According to r2SCAN meta-GGA, PON in P2221 has a crystallographic density Dx of 2.67 g/cm3, an energy above the convex hull of competing phases of 9 meV/atom and a crystal binding energy relative to isolated atoms of 4.95 eV atom⁻¹.

At the r2SCAN meta-GGA level, cubic Co2TiGe in Fm-3m shows a crystallographic density Dx of 8.10 g/cm3, an energy above the convex hull of competing phases of -51 meV/atom, a crystal binding energy relative to isolated atoms of 4.99 eV atom⁻¹ and a density of states at the Fermi level of 0.20 per eV per atom.

According to r2SCAN meta-GGA, tetragonal UCu4Al8 in I4/mmm has a crystallographic density Dx of 6.00 g/cm3, an energy above the convex hull of competing phases of -19 meV/atom, a crystal binding energy relative to isolated atoms of 4.11 eV atom⁻¹ and a density of states at the Fermi level of 0.26 per eV per atom. When UCu4Al8 (I4/mmm) is measured, the density is 5.89 g/cm³ (CeMn4Al8 type, pycnometry).

According to r2SCAN meta-GGA, orthorhombic KCu5S3 in Cmcm has a crystallographic density Dx of 4.64 g/cm3, an energy above the convex hull of competing phases of 39 meV/atom and a crystal binding energy relative to isolated atoms of 3.68 eV atom⁻¹.

At the r2SCAN+rVV10 level, orthorhombic SrBr2 in Pbca shows a crystallographic density Dx of 4.16 g/cm3, an energy above the convex hull of competing phases of 7 meV/atom and a crystal binding energy relative to isolated atoms of 4.05 eV atom⁻¹. Measurements on SrBr2 (P4/n) find a density of 4.22 g/cm³ (288 to 298 K) and a cohesive energy of 3.83 eV per atom (heats of formation).

At the r2SCAN+rVV10 level, trigonal Li2PbCl6 in P-31m shows a crystallographic density Dx of 3.48 g/cm3, an energy above the convex hull of competing phases of 22 meV/atom and a crystal binding energy relative to isolated atoms of 3.04 eV atom⁻¹.

At the r2SCAN meta-GGA level, orthorhombic CuBSeS in Pna2_1 shows a crystallographic density Dx of 4.99 g/cm3, an energy above the convex hull of competing phases of 42 meV/atom and a crystal binding energy relative to isolated atoms of 4.19 eV atom⁻¹.

At the r2SCAN+rVV10 level, CsYbP in P4/nmm shows a crystallographic density Dx of 5.61 g/cm3, an energy above the convex hull of competing phases of 30 meV/atom and a crystal binding energy relative to isolated atoms of 3.18 eV atom⁻¹.

According to r2SCAN meta-GGA, LaNiGa2 in Cmcm has a crystallographic density Dx of 7.08 g/cm3, an energy above the convex hull of competing phases of 8 meV/atom, a crystal binding energy relative to isolated atoms of 4.23 eV atom⁻¹ and a density of states at the Fermi level of 0.76 per eV per atom.

According to r2SCAN+rVV10, Ca3Sb2 in Pnma has a crystallographic density Dx of 3.80 g/cm3, an energy above the convex hull of competing phases of 3 meV/atom and a crystal binding energy relative to isolated atoms of 3.66 eV atom⁻¹.

At the r2SCAN meta-GGA level, YPdSi3 in I4mm shows a crystallographic density Dx of 5.39 g/cm3, an energy above the convex hull of competing phases of 106 meV/atom, a crystal binding energy relative to isolated atoms of 5.05 eV atom⁻¹ and a density of states at the Fermi level of 0.30 per eV per atom.

According to r2SCAN+rVV10, rhombohedral Ti3Al2N2 in R-3m has a crystallographic density Dx of 4.24 g/cm3, a crystal binding energy relative to isolated atoms of 5.85 eV atom⁻¹ and a density of states at the Fermi level of 0.565 per eV per atom.

According to r2SCAN+rVV10, triclinic RbLi4Pb2Cl13 in P1 has a crystallographic density Dx of 3.39 g/cm3, an energy above the convex hull of competing phases of 39 meV/atom and a crystal binding energy relative to isolated atoms of 3.07 eV atom⁻¹.

At the r2SCAN meta-GGA level, tetragonal Ho2NiSb2 in P-4m2 shows a crystallographic density Dx of 8.65 g/cm3, an energy above the convex hull of competing phases of 28 meV/atom and a density of states at the Fermi level of 0.15 per eV per atom.

According to r2SCAN+rVV10, tetragonal Ca2TeSe in P4/mmm has a crystallographic density Dx of 4.11 g/cm3 and a crystal binding energy relative to isolated atoms of 4.51 eV atom⁻¹.

According to r2SCAN meta-GGA, hexagonal DyRh3B2 in P6/mmm has a crystallographic density Dx of 10.45 g/cm3, an energy above the convex hull of competing phases of -1 meV/atom and a density of states at the Fermi level of 0.36 per eV per atom.

According to r2SCAN meta-GGA, orthorhombic Tl2UO4 in Cmce has a crystallographic density Dx of 8.88 g/cm3, an energy above the convex hull of competing phases of 5 meV/atom and a crystal binding energy relative to isolated atoms of 5.27 eV atom⁻¹.

At the r2SCAN meta-GGA level, hexagonal BaPt in P6_3/mmc shows a crystallographic density Dx of 9.06 g/cm3, an energy above the convex hull of competing phases of -48 meV/atom, a crystal binding energy relative to isolated atoms of 4.74 eV atom⁻¹ and a density of states at the Fermi level of 0.25 per eV per atom.

According to r2SCAN+rVV10, CsYPo2 in R-3m has a crystallographic density Dx of 6.41 g/cm3, an energy above the convex hull of competing phases of -78 meV/atom and a crystal binding energy relative to isolated atoms of 3.90 eV atom⁻¹.

At the r2SCAN meta-GGA level, rhombohedral AlN in R-3 shows a crystallographic density Dx of 2.87 g/cm3, an energy above the convex hull of competing phases of 220 meV/atom and a crystal binding energy relative to isolated atoms of 5.60 eV atom⁻¹. As measured, AlN (P63mc) has a cohesive energy of 1113 kJ/mol, or 5.768 eV per atom (heats of formation). As measured, AlN (wurtzite, P63mc) has a density of 3.26 g/cm³ (300 K).

According to r2SCAN meta-GGA, monoclinic IrPS in P2_1/c has a crystallographic density Dx of 9.32 g/cm3, an energy above the convex hull of competing phases of 220 meV/atom, a crystal binding energy relative to isolated atoms of 5.15 eV atom⁻¹ and a density of states at the Fermi level of 0.09 per eV per atom. Measurements on IrPS (pyrite type) find a density of 9.4 g/cm³ (298 K, X-ray density).

According to r2SCAN meta-GGA, orthorhombic PrNiH4 in Cmcm has a crystallographic density Dx of 6.19 g/cm3 and a density of states at the Fermi level of 0.159 per eV per atom.

According to r2SCAN meta-GGA, tetragonal Os2AgGaAl2 in P4mm has a crystallographic density Dx of 11.77 g/cm3, a crystal binding energy relative to isolated atoms of 5.09 eV atom⁻¹ and a density of states at the Fermi level of 0.29 per eV per atom.

At the r2SCAN meta-GGA level, hexagonal La3Mg3Ni2Au in P-62m shows a crystallographic density Dx of 6.40 g/cm3, an energy above the convex hull of competing phases of 12 meV/atom, a crystal binding energy relative to isolated atoms of 3.67 eV atom⁻¹ and a density of states at the Fermi level of 0.76 per eV per atom.

According to r2SCAN meta-GGA, tetragonal GdPt2B2C in I4/mmm has a crystallographic density Dx of 12.42 g/cm3, an energy above the convex hull of competing phases of 37 meV/atom, a crystal binding energy relative to isolated atoms of 6.59 eV atom⁻¹ and a density of states at the Fermi level of 0.35 per eV per atom.

According to r2SCAN+rVV10, SrRhGa in P213 has a crystallographic density Dx of 6.04 g/cm3, an energy above the convex hull of competing phases of 115 meV/atom, a crystal binding energy relative to isolated atoms of 4.17 eV atom⁻¹ and a density of states at the Fermi level of 0.46 per eV per atom.

According to r2SCAN meta-GGA, Cu2Sb-type MnAlGe in P4/nmm has a crystallographic density Dx of 5.76 g/cm3, an energy above the convex hull of competing phases of 20 meV/atom, a crystal binding energy relative to isolated atoms of 3.76 eV atom⁻¹ and a density of states at the Fermi level of 0.31 per eV per atom. Experimentally, MnAlGe (P4/nmm) has a density of 5.65 g/cm³ (tetragonal).

At the r2SCAN meta-GGA level, monoclinic DyNi2B2 in C2/c shows a crystallographic density Dx of 8.38 g/cm3, an energy above the convex hull of competing phases of -29 meV/atom and a density of states at the Fermi level of 0.45 per eV per atom.

At the r2SCAN+rVV10 level, KOH in Cmc21 shows a crystallographic density Dx of 2.35 g/cm3. Measurements on KOH (α, P21/m) find a density of 2.12 g/cm³ (298 K).

According to r2SCAN+D4, trigonal TiTeSe in P3m1 has a crystallographic density Dx of 5.50 g/cm3, an energy above the convex hull of competing phases of 7 meV/atom and a density of states at the Fermi level of 0.37 per eV per atom. Measurements on TiTeSe (CdI2 type, P-3m1) find a density of 5.79 g/cm³ (X-ray diffraction).

At the r2SCAN meta-GGA level, hexagonal GdBeB in P-6m2 shows a crystallographic density Dx of 6.75 g/cm3, an energy above the convex hull of competing phases of 158 meV/atom, a crystal binding energy relative to isolated atoms of 4.86 eV atom⁻¹ and a density of states at the Fermi level of 0.40 per eV per atom.

According to GGA-PBEsol, 3R-LaCuO2 has a crystallographic density Dx of 5.50 g/cm3.